{"compound": "CaTc4P2", "space_group": "Cmmm", "method": "r²SCAN, from the Fermi surface", "⟨ωp⟩ [eV]": 3.61}
{"compound": "Y5Ir2", "space_group": "C2/c", "method": "r²SCAN, from the Fermi surface", "⟨ωp⟩ [eV]": 1.76}
{"compound": "L21 Ni2ZnGe", "method": "r²SCAN, from the Fermi surface", "⟨ωp⟩ [eV]": 6.94}
{"compound": "La3P2I", "space_group": "P-3m1", "method": "r²SCAN+rVV10, from the Fermi surface", "⟨ωp⟩ [eV]": 2.84}
{"compound": "Rh3In2S2", "space_group": "R-3m", "method": "r²SCAN, from the Fermi surface", "⟨ωp⟩ [eV]": 3.06}
{"compound": "Cs2Mo3Te3", "space_group": "P-6m2", "method": "PBEsol, from the Fermi surface", "⟨ωp⟩ [eV]": 1.97}
{"compound": "IrPt4Al2Si", "space_group": "Pbam", "method": "r²SCAN, from the Fermi surface", "⟨ωp⟩ [eV]": 3.30}
{"compound": "Nb2CP", "space_group": "P63/mmc", "method": "r²SCAN, from the Fermi surface", "⟨ωp⟩ [eV]": 5.18}
{"compound": "RhIrAl2", "space_group": "P4/mmm", "method": "r²SCAN, from the Fermi surface", "⟨ωp⟩ [eV]": 4.54}
{"compound": "TiMo2Al", "space_group": "Fm-3m", "method": "r²SCAN, from the Fermi surface", "⟨ωp⟩ [eV]": 5.27}
{"compound": "Th3Al2C", "space_group": "P4132", "method": "r²SCAN, from the Fermi surface", "⟨ωp⟩ [eV]": 1.61}
{"compound": "Li2PdPt", "space_group": "Pnma", "method": "r²SCAN+rVV10, from the Fermi surface", "⟨ωp⟩ [eV]": 6.39}
{"compound": "ScTiNi2P2", "space_group": "P21/m", "method": "r²SCAN, from the Fermi surface", "⟨ωp⟩ [eV]": 1.83}
{"compound": "Hf3Ir", "space_group": "I-42m", "method": "r²SCAN, from the Fermi surface", "⟨ωp⟩ [eV]": 1.75}
{"compound": "PdThN", "space_group": "P4/nmm", "method": "r²SCAN+rVV10, from the Fermi surface", "⟨ωp⟩ [eV]": 3.86}
{"compound": "NbTe2", "space_group": "Fd-3m", "method": "r²SCAN+rVV10, from the Fermi surface", "⟨ωp⟩ [eV]": 2.91}
{"compound": "La2Cu2I", "space_group": "P-6m2", "method": "r²SCAN+rVV10, from the Fermi surface", "⟨ωp⟩ [eV]": 2.62}
{"compound": "Y2MgGe2", "space_group": "P4/mbm", "method": "r²SCAN, from the Fermi surface", "⟨ωp⟩ [eV]": 2.62}
{"compound": "ScNbB4", "space_group": "P6/mmm", "method": "r²SCAN, from the Fermi surface", "⟨ωp⟩ [eV]": 4.43}
{"compound": "LiScSi", "space_group": "P-62m", "method": "r²SCAN, from the Fermi surface", "⟨ωp⟩ [eV]": 1.65}
{"compound": "Zr2PTe2", "space_group": "P-3m1", "method": "r²SCAN, from the Fermi surface", "⟨ωp⟩ [eV]": 3.53}
{"compound": "YAgSb2", "space_group": "P4/nmm", "method": "r²SCAN+rVV10, from the Fermi surface", "⟨ωp⟩ [eV]": 4.58}
{"compound": "Re2Cu8Al5", "space_group": "I4/mmm", "method": "r²SCAN+rVV10, from the Fermi surface", "⟨ωp⟩ [eV]": 4.98}
{"compound": "La3B2N4", "space_group": "Immm", "method": "r²SCAN+rVV10, from the Fermi surface", "⟨ωp⟩ [eV]": 2.47}
{"compound": "Pd2Te", "space_group": "Cmcm", "method": "r²SCAN, from the Fermi surface", "⟨ωp⟩ [eV]": 4.10}
{"compound": "Hf3Mo3BeAs2", "space_group": "P-62m", "method": "r²SCAN, from the Fermi surface", "⟨ωp⟩ [eV]": 2.39}
{"compound": "Ir2FeAl", "space_group": "P4/mmm", "method": "r²SCAN, from the Fermi surface", "⟨ωp⟩ [eV]": 2.18}
{"compound": "Nb6SnSb", "space_group": "Pm-3", "method": "r²SCAN, from the Fermi surface", "⟨ωp⟩ [eV]": 3.10}
{"compound": "NaAl5Ge", "space_group": "P4/nmm", "method": "PBEsol, from the Fermi surface", "⟨ωp⟩ [eV]": 6.40}
{"compound": "NaHf3N4", "space_group": "R-3m", "method": "r²SCAN, from the Fermi surface", "⟨ωp⟩ [eV]": 3.38}
{"compound": "BaSi7", "space_group": "C2/m", "method": "r²SCAN+rVV10, from the Fermi surface", "⟨ωp⟩ [eV]": 3.83}
{"compound": "CaOs2Si2", "space_group": "I4/mmm", "method": "r²SCAN, from the Fermi surface", "⟨ωp⟩ [eV]": 3.50}